At the r²SCAN level, rubidium metaphosphate (RbPO₃) in P2₁/c, No. 14 shows an electron effective mass for density of states calculations of 0.49 m₀, an effective conduction band density of states (300 K) of 8.5e+18 cm⁻³, a gap to the next-higher conduction band of 1.01 eV, a hole mass of 13 m₀, a hole density-of-states effective mass of 12 m₀ and an effective density of states for holes at T = 300 K of 1.1e+21 cm⁻³.
According to r2SCAN+rVV10, C₁₆H₂₂Cl₂N₂O₆PdS₂ in P1̄, No. 2 has an electron effective mass for density of states calculations of 12 m₀, an effective conduction band density of states (300 K) of 1.1e+21 cm⁻³, a gap to the next-higher conduction band of 0.00 eV, a hole mass of 26 m₀, a hole density-of-states effective mass of 11 m₀ and an effective density of states for holes at T = 300 K of 9.2e+20 cm⁻³.
At the r2SCAN+rVV10 level, Pb₂RaO₂Te in P2₁/m, No. 11 shows an electron effective mass for density of states calculations of 0.93 m₀, an effective conduction band density of states (300 K) of 2.2e+19 cm⁻³, a gap to the next-higher conduction band of 0.25 eV, a hole mass of 0.90 m₀, a hole density-of-states effective mass of 2.2 m₀ and an effective density of states for holes at T = 300 K of 8.2e+19 cm⁻³.
According to r²SCAN, Ga₂ZnSeS₃ in P1, No. 1 has an electron effective mass for density of states calculations of 0.23 m₀, an effective conduction band density of states (300 K) of 2.8e+18 cm⁻³, a gap to the next-higher conduction band of 0.82 eV, a hole mass of 0.79 m₀, a hole density-of-states effective mass of 1.5 m₀ and an effective density of states for holes at T = 300 K of 4.7e+19 cm⁻³.